[r²SCAN+rVV10] silicon (100) surface in the 2×1 reconstruction with one hydrogen atom bonded to each dimer atom, F atom (in C5HCuF6O2; bonded to C; one of 6 alike) of the adsorbed product of the step Si-H* + Cu(hfac)2 → Si-Cu(hfac)* + Hhfac, adsorbate coverage of 0.85 per nm² (remark: the product may have lower forms): bond length F-C = 1.34 Å, height above the adsorbate-free surface's top heavy atom = 6.0 Å